Computed values

LiAuTe₂ in P3m1 / PBEsol / density of states within about 0.2 eV of the Fermi energy 0.513 states/eV per atom / average Fermi velocity 5.904 10⁵ m/s / elastic stiffness constant C11 18.69 GPa / elastic stiffness constant C12 24.84 GPa / elastic stiffness constant C13 29.75 GPa / elastic stiffness constant C33 77.04 GPa
SrLaCo in Cmcm / r²SCAN / density of states within about 0.2 eV of the Fermi energy 1.123 states/eV per atom
AuCu₃Li₄ in P4/mmm / WC / density of states within about 0.2 eV of the Fermi energy 0.285 states/eV per atom
Mn₃Mo in Immm, (001) plane strained biaxially by -0.8% / PBEsol / density of states within about 0.2 eV of the Fermi energy 1.374 states/eV per atom / average Fermi velocity 2.444 10⁵ m/s / spin polarization around the Fermi energy 47.46 % / maximum spin magnetic moment on a single atom 1.513 Bohr magnetons / elastic strain energy 1.984 meV per atom / mean in-plane stress σ∥ (positive = tensile) -3.027 GPa
CGe₇ in Pmm2 / r²SCAN / density of states within about 0.2 eV of the Fermi energy 0.048 states/eV per atom
PdPt₂Bi₂ in R3̄m / PBEsol / density of states within about 0.2 eV of the Fermi energy 0.424 states/eV per atom
ordered ReS₁.₅Se₀.₅ in Pm / vdW-DF3-opt1 / density of states within about 0.2 eV of the Fermi energy 0.279 states/eV per atom
CuIn₄P₄Se in R3m / r2SCAN+SOC / density of states within about 0.2 eV of the Fermi energy 0.326 states/eV per atom
Ta₂SiP in P4mm, same cell size and shape as W₂SiP / r²SCAN / density of states within about 0.2 eV of the Fermi energy 0.402 states/eV per atom / average Fermi velocity 4.912 10⁵ m/s / unscreened plasma energy averaged over polarisation directions 4.783 eV / in-plane Drude plasma frequency 5.404 eV / ωp ∥ c 3.197 eV / direction-averaged ρλ 12.35 10⁻¹⁶ Ω m²
InAl₂GaN₂Sb₂ in Pm / HISS / density of states within about 0.2 eV of the Fermi energy 0.084 states/eV per atom
LaPtSb in P3m1 / HSE06 / density of states within about 0.2 eV of the Fermi energy 0.302 states/eV per atom / average Fermi velocity 4.008 10⁵ m/s / polycrystalline shear modulus in the Voigt-Reuss-Hill approximation 36.84 GPa / Young's modulus E in the Hill approximation 98.03 GPa / elastic stiffness constant C11 180.8 GPa / elastic stiffness constant C12 123.0 GPa
SrAuSn in P63/mmc / r²SCAN / density of states within about 0.2 eV of the Fermi energy 0.829 states/eV per atom / unscreened plasma energy averaged over polarisation directions 4.506 eV / in-plane Drude plasma frequency 4.579 eV / ωp ∥ c 4.357 eV / direction-averaged ρλ 13.27 10⁻¹⁶ Ω m² / basal-plane ρλ 15.33 10⁻¹⁶ Ω m²
IrCuPt₄ in I422, same cell size and shape as IrCuAl₄ / r²SCAN / density of states within about 0.2 eV of the Fermi energy 1.081 states/eV per atom / unscreened plasma energy averaged over polarisation directions 3.572 eV / in-plane Drude plasma frequency 2.954 eV / ωp ∥ c 4.564 eV / direction-averaged ρλ 12.32 10⁻¹⁶ Ω m² / basal-plane ρλ 17.45 10⁻¹⁶ Ω m²
Y₂Ag₃ in I4/mmm, same cell size and shape as Sc₂Ag₃ / HISS / density of states within about 0.2 eV of the Fermi energy 0.445 states/eV per atom
Mg₃Zn₂Cu in Cmmm / PBEsol / density of states within about 0.2 eV of the Fermi energy 0.289 states/eV per atom
NbMo₅PtIr in Pmm2 / optB88-vdW / density of states within about 0.2 eV of the Fermi energy 1.223 states/eV per atom